Computed values

DFT-r2SCAN gives CsI2 in C2/m, #12 (biaxially strained by -1% in the (100) plane) an E_strain of 0.461 meV per atom and a ⟨σ∥⟩ (tension positive) of -0.142 GPa.

DFT-PBEsol gives Ti4Cr4CN3 in I4mm, #107 an atomic volume of 10.2 Å3/atom.

r²SCAN+SOC gives TiAuIn2 in P4/mmm, #123 an atomic volume of 19.0 Å3/atom.

PET-MAD-S 1.6 (machine-learned potential) gives BaSrCuAs2 in Cmc21 (remark: doubtful: it relaxed to a cell whose proportions differ from the given one's by over 8%) an atomic volume of 29.1 Å3/atom.

DFT-PBEsol predicts that Ti2N in R-3m, #166 has a N(E) within ~0.2 eV of EF of 0.790 states/eV per atom and a ⟨vF⟩ of 3.110 10⁵ m/s.

DFT-PBEsol gives Ru6ZnGaSn4 in P6/mmm, #191 a lowest zone-center optical phonon frequency (negative if imaginary) of -107.3 1/cm.

MS-B86bl gives chalcopyrite GaAlN2 (biaxially strained by +0.8% in the (100) plane) an atomic volume of 11.1 Å3/atom.

DFT-PBEsol gives Rb2SrSnPbSe4 in Cm, #8 a Voigt–Reuss–Hill shear modulus of 9.88 GPa, a VRH Young's modulus of 25.54 GPa, a maximum zone-centre phonon frequency ω_max of the modelled cell of 201.6 1/cm, an E_mix (ref. Rb2SrSn2Se4 and Rb2SrPb2Se4, both C2/m) of -0.274 meV per atom, a Poisson's ratio from the Hill-averaged bulk and shear moduli of 0.293 and an aggregate compressional wave velocity VP of 2.586 km/s.